r2SCAN+rVV10 run on Al-W co-doped m-Hf0.5Zr0.5O2 (P21/c), 12.5 cat% Al and 6.25 cat% W, zero external stress, random alloy modelled by one Hf13Zr13Al4W2O64 SQS finished: monoclinic angle = 98.6 degrees, volume per cation site = 33.92 Å³
r2SCAN+rVV10 run on HfO2 with the monoclinic P21/c structure and 37.5% cationic substitution by Ti, zero external stress, random alloy modelled by one Hf20Ti12O64 SQS finished: monoclinic angle = 99.4 degrees, volume per cation site = 32.40 Å³
r2SCAN+rVV10 run on Ge-doped m-ZrO2 (P21/c, 6.25% of cation sites) with layer-by-layer dopant filling of adjacent cation planes normal to the polar phase's c axis, fully relaxed Zr30Ge2O64 supercell finished: monoclinic angle = 98.8 degrees, volume per cation site = 34.90 Å³
r2SCAN+rVV10 run on Hf0.5Zr0.5O2 with the monoclinic P21/c structure and 12.5% cationic substitution by Ce, in-plane cell vectors of the polar phase's (001) plane scaled by -2% biaxial strain, own orientation of lowest energy, one special quasi-random Hf14Zr14Ce4O64 cell (remark: the monoclinic phase is strongly distorted) finished: monoclinic angle = 98.4 degrees, volume per cation site = 34.85 Å³, mean in-plane stress (positive if tensile) = -7.1 GPa
r2SCAN+rVV10 run on Hf0.5Zr0.5O2:La (6.25 cat%) in the monoclinic P21/c phase with compensating V_O on 1.56% of sites, in-plane cell vectors of the polar phase's (001) plane scaled by +3% biaxial strain, own orientation of lowest energy, one special quasi-random Hf15Zr15La2O63 cell finished: monoclinic angle = 99.1 degrees, volume per cation site = 35.89 Å³, mean in-plane stress (positive if tensile) = 3.3 GPa
r2SCAN+rVV10 run on monoclinic (P21/c) ZrO2 with Y on 6.25% of the cation sites and Nb on 6.25% of the cation sites, stress-free, one quasi-random Zr28Y2Nb2O64 cell finished: monoclinic angle = 99.0 degrees, volume per cation site = 35.12 Å³
r2SCAN+rVV10 run on monoclinic ZrO2 of space group P21/c doped with Nb at a 3.12% cation-site fraction and N at a 1.56% anion-site fraction, zero external stress, random alloy modelled by one Zr31NbO63N SQS finished: monoclinic angle = 99.2 degrees, volume per cation site = 34.97 Å³
r2SCAN+rVV10 run on monoclinic (P21/c) HfO2 with uncompensated vacancies on 3.12% of the O sites, clamped to the polar phase's (001) plane at 0% biaxial strain, in its own lowest orientation, Hf32O62 cell finished: monoclinic angle = 98.7 degrees, volume per cation site = 33.91 Å³, mean in-plane stress (positive if tensile) = -0.5 GPa
r2SCAN+rVV10 run on HfO2:Co (9.38 cat%) in the monoclinic P21/c phase with compensating V_O on 4.69% of sites, zero external stress, random alloy modelled by one Hf29Co3O61 SQS finished: monoclinic angle = 99.3 degrees, volume per cation site = 34.03 Å³, net spin moment of the cell (from a start with parallel spins) = 9 μB
r2SCAN+rVV10 run on Hf0.5Zr0.5O2 with the monoclinic P21/c structure and 6.25% cationic substitution by Ce, in-plane cell vectors of the polar phase's (001) plane scaled by 0% biaxial strain, own orientation of lowest energy, one special quasi-random Hf15Zr15Ce2O64 cell finished: monoclinic angle = 98.5 degrees, volume per cation site = 34.88 Å³, mean in-plane stress (positive if tensile) = -0.9 GPa
r2SCAN+rVV10 run on HfO2 with the monoclinic P21/c structure and 6.25% cationic substitution by Ce, in-plane cell vectors of the polar phase's (001) plane scaled by 0% biaxial strain, own orientation of lowest energy, one special quasi-random Hf30Ce2O64 cell finished: monoclinic angle = 98.5 degrees, volume per cation site = 34.51 Å³, mean in-plane stress (positive if tensile) = -0.9 GPa
r2SCAN+rVV10 run on Ga-Nb co-doped m-ZrO2 (P21/c), 3.12 cat% Ga and 3.12 cat% Nb, zero external stress, random alloy modelled by one Zr30GaNbO64 SQS finished: monoclinic angle = 99.0 degrees, volume per cation site = 34.84 Å³
r2SCAN+rVV10 run on In-Nb co-doped m-HfO2 (P21/c), 12.5 cat% In and 12.5 cat% Nb, zero external stress, random alloy modelled by one Hf24In4Nb4O64 SQS finished: monoclinic angle = 99.0 degrees, volume per cation site = 34.16 Å³
r2SCAN+rVV10 run on monoclinic (P21/c) HfO2 with Sr on 3.12% of the cation sites and compensating vacancies on 1.56% of the O sites, clamped to the polar phase's (001) plane at -3% biaxial strain, in its own lowest orientation, one quasi-random Hf31SrO63 cell finished: monoclinic angle = 97.5 degrees, volume per cation site = 33.08 Å³, mean in-plane stress (positive if tensile) = -14.2 GPa
r2SCAN+rVV10 run on HfO2:In (18.8 cat%) in the monoclinic P21/c phase with compensating V_O on 4.69% of sites, zero external stress, random alloy modelled by one Hf26In6O61 SQS finished: monoclinic angle = 99.0 degrees, volume per cation site = 34.69 Å³
r2SCAN+rVV10 run on Ba-Mo co-doped m-HfO2 (P21/c), 6.25 cat% Ba and 6.25 cat% Mo, zero external stress, random alloy modelled by one Hf28Ba2Mo2O64 SQS finished: monoclinic angle = 97.5 degrees, volume per cation site = 35.70 Å³
r2SCAN+rVV10 run on monoclinic (P21/c) HfO2 with Fe on 18.8% of the cation sites and compensating vacancies on 4.69% of the O sites, stress-free, one quasi-random Hf26Fe6O61 cell finished: monoclinic angle = 99.5 degrees, volume per cation site = 33.76 Å³, net spin moment of the cell (from a start with parallel spins) = 30 μB
r2SCAN+rVV10 run on Hf0.5Zr0.5O2:Y,Ti (P21/c monoclinic), Y on 12.5% and Ti on 6.25% of cation sites, compensating vacancies on 3.12% of O sites, zero external stress, random alloy modelled by one Hf13Zr13Y4Ti2O62 SQS finished: monoclinic angle = 99.2 degrees, volume per cation site = 34.99 Å³
r2SCAN+rVV10 run on monoclinic (P21/c) HfO2 with Y on 6.25% of the cation sites and Nb on 6.25% of the cation sites, clamped to the polar phase's (001) plane at 0% biaxial strain, in its own lowest orientation, one quasi-random Hf28Y2Nb2O64 cell finished: monoclinic angle = 98.6 degrees, volume per cation site = 34.20 Å³, mean in-plane stress (positive if tensile) = -0.7 GPa
r2SCAN+rVV10 run on HfO2 with the monoclinic P21/c structure and 6.25% cationic substitution by Sn, in-plane cell vectors of the polar phase's (001) plane scaled by +2% biaxial strain, own orientation of lowest energy, one special quasi-random Hf30Sn2O64 cell finished: monoclinic angle = 99.3 degrees, volume per cation site = 34.45 Å³, mean in-plane stress (positive if tensile) = -0.1 GPa
r2SCAN+rVV10 run on monoclinic Hf0.5Zr0.5O2 of space group P21/c doped with La at a 3.12% cation-site fraction and F at a 1.56% anion-site fraction, zero external stress, random alloy modelled by one Zr16Hf15LaO63F SQS finished: monoclinic angle = 98.9 degrees, volume per cation site = 35.03 Å³
r2SCAN+rVV10 run on ZrO2:Y (6.25 cat%) in the monoclinic P21/c phase with compensating V_O on 1.56% of sites, zero external stress, random alloy modelled by one Zr30Y2O63 SQS finished: monoclinic angle = 99.2 degrees, volume per cation site = 35.53 Å³
r2SCAN+rVV10 run on monoclinic (P21/c) ZrO2 with Ge on 12.5% of cation sites, the dopants filling adjacent cation planes in turn, normal to the polar phase's b axis, fully relaxed Zr28Ge4O64 supercell (remark: the monoclinic phase is strongly distorted) finished: monoclinic angle = 98.3 degrees, volume per cation site = 34.51 Å³
r2SCAN+rVV10 run on In-Nb co-doped m-ZrO2 (P21/c), 3.12 cat% In and 3.12 cat% Nb, zero external stress, random alloy modelled by one Zr30InNbO64 SQS finished: monoclinic angle = 99.0 degrees, volume per cation site = 34.95 Å³